Calculated properties

According to HSE06 + transition-state theory with a kT/h prefactor, a regular Si-O bond near the interface of amorphous SiO2 on amorphous InGaZnO4 (0.4 Å into the amorphous InGaZnO4 from interface 1, total charge 0, reaction: Si-O + H2S → Si-SH + H-O) (remark: one path at one site in one model; not checked against measurements) has a base-10 logarithm of the zero-point-corrected forward rate in s⁻¹ at 125 °C of -31.1, a base-10 logarithm of the zero-point-corrected forward rate in s⁻¹ at 400 °C of -12.9, a log10 k_−1 (k_−1 in s⁻¹, reverse step, ZPE-corrected) at 125 °C of -12.8 and a log10 k_−1 (k_−1 in s⁻¹, reverse step, ZPE-corrected) at 400 °C of -2.1.
According to LC-ωPBE + transition-state theory with a kT/h prefactor, a Ge dangling bond (backed by three Ge) near the interface of GeO2 on Ge(001) (0.9 Å into the Ge from interface 1, total charge 0, reaction: Ge• + HF → Ge-F + H) (remark: one path at one site in one model; a route with other bond changes is lower; more than one step, with one saddle converged; not checked against measurements) has a base-10 logarithm of the zero-point-corrected forward rate in s⁻¹ at 125 °C of -4.5 and a base-10 logarithm of the zero-point-corrected forward rate in s⁻¹ at 400 °C of 2.8.
At the HISS + transition-state theory with a kT/h prefactor level, an O vacancy near the interface of SiO2 on the polar faces of 4H-SiC (5.2 Å into the amorphous SiO2 from interface 1, the Si face, (0001), of 4H-SiC against SiO2, total charge 0, reaction: Si-Si + H2 → Si-H + H-Si) (remark: one path at one site in one model; not checked against measurements) shows a base-10 logarithm of the zero-point-corrected forward rate in s⁻¹ at 125 °C of -14.0, a base-10 logarithm of the zero-point-corrected forward rate in s⁻¹ at 400 °C of -2.8, a log10 k_−1 (k_−1 in s⁻¹, reverse step, ZPE-corrected) at 125 °C of -32.6 and a log10 k_−1 (k_−1 in s⁻¹, reverse step, ZPE-corrected) at 400 °C of -13.8.
According to HSE06 + transition-state theory with a kT/h prefactor, a Si dangling bond (backed by three Si) near the interface of SiO2 on Si0.75Ge0.25(001) strained to Si (0.8 Å into the Si0.75Ge0.25 from interface 2, total charge 0, reaction: Si• + HCl → Si-Cl + H) (remark: one path at one site in one model; the released atom ends up bonded, not free; not checked against measurements) has a base-10 logarithm of the zero-point-corrected forward rate in s⁻¹ at 125 °C of 9.4, a base-10 logarithm of the zero-point-corrected forward rate in s⁻¹ at 400 °C of 11.1, a log10 k_−1 (k_−1 in s⁻¹, reverse step, ZPE-corrected) at 125 °C of -1.1 and a log10 k_−1 (k_−1 in s⁻¹, reverse step, ZPE-corrected) at 400 °C of 4.9.
According to r2SCAN+rVV10 + transition-state theory with a kT/h prefactor, a silicon dangling bond with three oxygen back bonds near the interface between SiO2 and Si(001) (model 3) (3.6 Å into the amorphous SiO2 from interface 2, total charge 0, reaction: Si-H + H′2 → Si-H′ + HH′) (remark: one path at one site in one model; the same calculation in HSE06 missed its lab check) has a base-10 logarithm of the zero-point-corrected forward rate in s⁻¹ at 125 °C of -16.6, a base-10 logarithm of the zero-point-corrected forward rate in s⁻¹ at 400 °C of -4.3, a log10 k_−1 (k_−1 in s⁻¹, reverse step, ZPE-corrected) at 125 °C of -20.9 and a log10 k_−1 (k_−1 in s⁻¹, reverse step, ZPE-corrected) at 400 °C of -6.9.